Simulation summary

With DFT (PBE), we obtain for Ba₂GaFeO₄F₂ (space group I4/mmm) (in the Ba₂ScGaO₄F₂ lattice) a net magnetic moment μ of 0.47 μB/atom. Calculations on MgSnTa₂O₈ (space group Amm2) (-0.5% biaxial strain parallel to (010)) with DFT (PBE) yield a volume of 14.0 A^3/atom.